DFT results

Bi2In2CuAg in F222, #22, neutral silver vacancy defect, 36-atom simulation cell / DFT (r2SCAN) / average displacement of first-nearest-neighbor atoms away from the defect site: -0.118 Å / largest host-atom relaxation distance: 0.248 Å
SnCoAc2O6 in C2/m, #12, neutral actinium vacancy defect, 30-atom cell, μi = μi(pure element) / DFT (r2SCAN) (remark: not the ground state) / formation energy: 8.9 eV
fluorite-type Sn2Pt, ruthenium at the tin position, substituted fraction x = 1/16 / hybrid DFT (HSE06) (remark: doubtful) / ΔE_sub: 2.0 eV
Si8C7Ge in Pmm2, #25, neutral carbon vacancy defect (site 5 of 5), 64-atom cell, μi = μi(pure element) / hybrid DFT (HSE06) (remark: doubtful: it includes the strain energy of another functional's geometry) / formation energy: 4.2 eV
CrIn2Se2S2 in Imma / PET-OMat-S (machine-learned potential) / cell volume per atom: 24 Å3/atom
PdTaTiHf(110) slab in P4mm, #99, slab thickness = 9.1 Å / DFT (r2SCAN) / average nearest-neighbor distance: 2.699 Å / slab thickness between the outermost nuclei: 7.043 Å / min. internuclear distance: 2.639 Å
InMg2Ca8 in Imm2, #44 / PET-MAD-S 1.6 (machine-learned potential) (remark: without LO-TO splitting) / top zone-centre optical mode: 206 cm^-1
TiHf2GeO8 in P2, #3, neutral hafnium vacancy defect (site 2 of 2), 36-atom simulation cell / r2SCAN+D3(BJ)-ATM / net spin magnetization integrated over the cell: 4 Bohr magnetons / largest single-site spin moment (m_max): 1.147 Bohr magnetons
GaAuZr, film, in (11-20) orientation,, approximately 9 Å thick, with Cu on the outermost Au sites / DFT (LDA) / workfunction: 4.1 eV
ordered Sn0.375Si0.625 in Pmm2, #25, neutral silicon on the tin site (site 1 of 3), 32-atom supercell, Si-rich conditions / DFT (LDA) (remark: doubtful: it includes the strain energy of another functional's geometry) / formation energy: 0.3 eV
Pd4BaB in Pnma, #62 / DFT (r2SCAN) / average DOS within approximately ±0.4 eV of the Fermi level: 0.278 states/eV per atom
SrOsO3 in C2/m / DFT (PBEsol) / average DOS within approximately ±0.2 eV of the Fermi level: 0.315 states/eV per atom / shear modulus (VRH average): 41.03 GPa / polycrystalline Young's modulus (Hill): 107.2 GPa / Poisson's ratio (Voigt–Reuss–Hill average): 0.307 / polycrystalline longitudinal sound velocity: 4.527 km/s / transverse sound velocity vt of the polycrystalline aggregate: 2.390 km/s